First-principles data

LaP3O9 (C2221) by r²SCAN -> ρ_calc 3.42 g/cm^3, formation energy ΔEcp relative to the most competing phases -10 meV/atom, crystal binding energy relative to isolated atoms 5.78 eV/atom [experimental value: LaP3O9 (amorphous): density 3.26 g/cm³ (melt-quenched glass)]
Pd3Au7 (C2/m) by r²SCAN -> ρ_calc 16.91 g/cm^3, formation energy ΔEcp relative to the most competing phases 11 meV/atom, crystal binding energy relative to isolated atoms 3.72 eV/atom, DOS at the Fermi level 0.32 per eV per atom
TlNi2S2 (I4/mmm) by r²SCAN -> ρ_calc 6.98 g/cm^3, formation energy ΔEcp relative to the most competing phases 58 meV/atom, crystal binding energy relative to isolated atoms 3.83 eV/atom, DOS at the Fermi level 0.76 per eV per atom
SrHf18C4N17 (C2/m) by r²SCAN -> ρ_calc 11.31 g/cm^3, formation energy ΔEcp relative to the most competing phases 19 meV/atom, crystal binding energy relative to isolated atoms 7.43 eV/atom, DOS at the Fermi level 0.14 per eV per atom
CsAc3Sb2Te2 (R-3m) by r2SCAN+rVV10 -> ρ_calc 6.47 g/cm^3, formation energy ΔEcp relative to the most competing phases 4 meV/atom, crystal binding energy relative to isolated atoms 4.50 eV/atom
CsThRu4Si2P2 (P4/mmm) by r2SCAN+rVV10 -> ρ_calc 7.35 g/cm^3, crystal binding energy relative to isolated atoms 5.93 eV/atom, DOS at the Fermi level 0.296 per eV per atom
Zn5Sb4O15 (P3c1) by r²SCAN -> ρ_calc 6.69 g/cm^3, formation energy ΔEcp relative to the most competing phases 57 meV/atom, crystal binding energy relative to isolated atoms 4.07 eV/atom
Pt2FeAl (P4/mmm) by r²SCAN -> ρ_calc 13.89 g/cm^3, formation energy ΔEcp relative to the most competing phases 46 meV/atom, crystal binding energy relative to isolated atoms 5.58 eV/atom, DOS at the Fermi level 0.24 per eV per atom
RbBO2 (Pnma) by r2SCAN+rVV10 -> ρ_calc 3.41 g/cm^3, crystal binding energy relative to isolated atoms 5.64 eV/atom
NaNb4C3As2 (R-3m) by r²SCAN -> ρ_calc 6.66 g/cm^3, formation energy ΔEcp relative to the most competing phases 79 meV/atom, crystal binding energy relative to isolated atoms 6.13 eV/atom, DOS at the Fermi level 0.40 per eV per atom
L12 HfPt3 (Pm-3m) by r²SCAN -> ρ_calc 19.72 g/cm^3, formation energy ΔEcp relative to the most competing phases -143 meV/atom, crystal binding energy relative to isolated atoms 7.00 eV/atom, DOS at the Fermi level 0.05 per eV per atom
Ba2CaH6 (Fm-3m) by r²SCAN -> ρ_calc 3.47 g/cm^3, formation energy ΔEcp relative to the most competing phases 192 meV/atom, crystal binding energy relative to isolated atoms 2.70 eV/atom
Ni13Al2Te5 (I4/m) by r²SCAN -> ρ_calc 7.25 g/cm^3, formation energy ΔEcp relative to the most competing phases 15 meV/atom, crystal binding energy relative to isolated atoms 4.24 eV/atom, DOS at the Fermi level 0.52 per eV per atom
Li3As4O12 (P-1) by r²SCAN -> ρ_calc 4.58 g/cm^3, formation energy ΔEcp relative to the most competing phases 94 meV/atom, crystal binding energy relative to isolated atoms 4.13 eV/atom
CsRhPtGe2 (I-4m2) by r²SCAN -> ρ_calc 7.59 g/cm^3, crystal binding energy relative to isolated atoms 4.44 eV/atom, DOS at the Fermi level 0.184 per eV per atom
ScSb4Te2 (R-3m) by r2SCAN+D4 -> ρ_calc 6.09 g/cm^3, formation energy ΔEcp relative to the most competing phases 28 meV/atom, DOS at the Fermi level 0.34 per eV per atom